Simulation summary

Compound	Case	Theory	Remark	In 3d core-level shift (CLS) from the mean In binding energy in the pristine film [eV]
amorphous InGaZnO₄ with a low mass density of 4.75 g cm⁻³	In atom (neighbours O at 1.99, 2.02, 2.15 and 2.24 Å; nearest metal Ga at 2.90 Å; 2.22 Å from the defect) at an O vacancy (charge +2; the missing O was bonded to 2 In and 1 Ga; nearest metals In at 2.2 Å, Ga at 2.3 Å, Zn at 2.8 Å and In at 3.3 Å)	LAK ΔSCF on r2SCAN geometries	not checked against measurements; a learned potential made the glass; includes a lasting rearrangement of the glass; without the cell's charged background, about 0.2 eV higher per unit of positive charge	0.65